- CsK$_{3}$Li$_{2}$Sb$_{2}$ in Pm: PBEsol+D3 (remark: doubtful: it includes the strain energy of another functional's geometry) alloy formation enthalpy from the Cmcm parent compounds K$_{2}$LiSb and Cs$_{2}$LiSb 8.595 meV/atom